Simulation summary

ordered In0.5Al0.5P0.75As0.25 (#160)
functional: PBEsol+SOC
calculated Eg (direct): 0.843 eV

BaSrBiSbO6 (#146)
functional: DFT-PBEsol
calculated Eg (direct): 2.716 eV

RuAsTe (P21/c)
functional: BEEF-vdW
calculated Eg (direct): 1.149 eV

ScAl5N6 (#115), (110) in-plane biaxial strain of +0.8%
functional: DFT (r2SCAN)
calculated Eg (direct): 3.184 eV

Cs4Ca2Te3S (Cm), +1.5% shear strain between [001] and [010]
functional: DFT-PBEsol
calculated Eg (direct): 2.530 eV

BaSrYAsO6 (#216)
functional: DFT (r2SCAN)
calculated Eg (direct): 4.494 eV

selenious anhydride (#15)
functional: DFT (LDA)
calculated Eg (direct): 2.999 eV

SrH2S2 (#164)
functional: hybrid DFT (HSE06)
calculated Eg (direct): 4.756 eV